| compound | symmetry | functional | volume [Å³ per atom] |
|---|---|---|---|
| B$_{2}$RuTm | Pnma | r²SCAN | 12.0 |
| Br$_{8}$KNpSr$_{2}$ | P2/m | r²SCAN+U | 38.6 |
| Cl$_{7}$PuTl$_{4}$ | C2/m | r²SCAN+rVV10 | 30.5 |
| As$_{2}$CaNi$_{4}$ | R$\bar{3}$m | r²SCAN | 14.6 |
| CoMgPtTi | F$\bar{4}$3m | r²SCAN | 14.6 |
| EuFe2AsN | Cmcm | r²SCAN | 14.9 |
| As$_{3}$Ba$_{2}$Cu$_{6}$ | P$\bar{6}$2m | r²SCAN | 21.3 |
| Mg2HgCdS4 | I-42m | r²SCAN | 24.1 |